At the GGA-PBE level, Ta4WB5 [Cmcm, no. 63] shows a volume per atom of 11.2 Å3/atom. At the r²SCAN level, CaHf2O5 [Cc, no. 9] shows a computed VBM–CBM gap of 4.33 eV. According to r²SCAN, YCu2Ge2 [I4/mmm, no. 139] has a ρ of 7.19 g/cm^3, a formation energy with respect to competing phases of -46 meV atom⁻¹, a cohesive energy of the solid of 4.49 eV per atom and a N(EF) of 0.22 per eV per atom. At the r²SCAN level, Ta3Fe3BP2 [P-62m, no. 189] shows a volume per atom of 12.4 Å3/atom. According to r2SCAN+U, KFeCl3 [Pnma] has a maximum altermagnetic spin splitting of 0.02 eV, an average AM spin splitting of 0.001 eV and an E(lowest non-altermagnetic order) − E(lowest altermagnetic order) of 0.0 meV per magnetic atom. According to r²SCAN, Pr2ZnO4 [Cmce, no. 64] has a ρ of 7.12 g/cm^3. At the r²SCAN level, Gd2Ir11B7 [Pm, no. 6] shows a formation enthalpy of -0.47 eV per atom. According to the RPA on formation and cohesion (on PBEsol's orbitals), dicalcium stannide (Ca2Sn) [P63/mmc, no. 194] (remark: from white Sn) has an ACFDT-RPA formation energy of -0.68 eV per atom. At the r2SCAN+rVV10 level, α-molybdenum(VI) oxide [Pnma, no. 62] shows a shear modulus of 49 GPa and a tensile modulus of 116 GPa. At the HSE level, Cs2PbZnF6 [Fm-3m, no. 225] shows a formation enthalpy of -2.61 eV per atom. At the r²SCAN level, RuOF [Pmn21, no. 31] shows a magnetic moment of 0.00 μ_B/atom. According to r²SCAN, ThNH [F-43m, no. 216] has a magnetic moment of 0.00 μ_B/atom.